Computed values

formula  symmetry  functional  DOS(E$_F$) [per eV per atom]
tetragonal AgScY$_2$C  P4/mmm  DFT (r2SCAN)  0.69
orthorhombic BiYbLi  Pnma  r2SCAN+rVV10  0.22